Calculated properties

| formula | symmetry | system | theory | result |
|---|---|---|---|---|
| PdSn4(010) slab | Ccce | 2 Sn termination above Pd | r2SCAN meta-GGA | surface energy γ 0.4 J/m² |
| Zr9S2 | I41/amd | (101) surface, ending in Zr over Zr and 3 Zr | r2SCAN meta-GGA | electron work function 3.4 eV |